{"formula": "AlInTe2", "sg": "R3m", "xc": "LDA", "density of states within about 0.2 eV of the Fermi energy [states/eV per atom]": 0.222, "⟨vF⟩ [10⁵ m/s]": 5.698}